First-principles data

Nb₂CrB₂ (space group P4/mbm, #127); r²SCAN; mean interband ε2 from 800 to 2500 nm 46
Y2ScRhGa3Ge2 (space group Amm2); r²SCAN; mean interband ε2 from 800 to 2500 nm 16
La₄Sb₂AsN₂ (space group C2/m, #12); r²SCAN+rVV10; mean interband ε2 from 800 to 2500 nm 3.7
BaLaIr4Ge4 (space group P4/mmm); r²SCAN; mean interband ε2 from 800 to 2500 nm 17
LaCuGa (space group C2/m, #12); r²SCAN; mean interband ε2 from 800 to 2500 nm 31
Sn₆AsSe₃S₂ (space group C2/m, #12); r²SCAN+rVV10; mean interband ε2 from 800 to 2500 nm 14
V₄Mn₅Fe (space group P4/mmm, #123); r²SCAN; mean interband ε2 from 800 to 2500 nm 35
TaNb4Sb4 (space group I4/m); r²SCAN; mean interband ε2 from 800 to 2500 nm 35
Th₅Sb₄As (space group R3̄m, #166); r²SCAN+rVV10; mean interband ε2 from 800 to 2500 nm 8.7
MnAu (space group P4/mmm, #123); r²SCAN; mean interband ε2 from 800 to 2500 nm 31
RuRh₂Pt (space group R3̄m, #166); r²SCAN; mean interband ε2 from 800 to 2500 nm 101
Sc₄AsTe₃ (space group I4/mmm, #139); r²SCAN; mean interband ε2 from 800 to 2500 nm 12